Simulation summary

AuBGeS4 (I-4) / PET-MAD-S 1.6 (machine-learned potential) / formation energy from the elements -0.33 eV atom⁻¹
KRb2Pb2Cl8 (P-1) / PBEsol / formation energy from the elements -1.45 eV atom⁻¹